DFT results

Formula & Symmetry & Theory & Perceptual lightness L* & a* coordinate in CIELAB color space & b* value & CIELAB chroma C* \\
\hline
AgCuYSi$_{2}$ & I$\bar{4}$m2 & DFT-r2SCAN & 74 & 5 & 0.00 & 5 \\